Computed values

[scalar-relativistic PBE0] pair of neutral Te and Bi atoms in vacuum, lowest state found, referenced to the free atoms (remark: not checked against measurements; lacks spin-orbit coupling, which matters here): interaction energy (1.2 Å apart) = 161.1 eV, interaction energy (1.3 Å apart) = 106.7 eV, interaction energy (1.4 Å apart) = 71.41 eV, interaction energy (1.5 Å apart) = 47.88 eV, interaction energy (1.6 Å apart) = 31.87 eV, interaction energy (1.8 Å apart) = 13.04 eV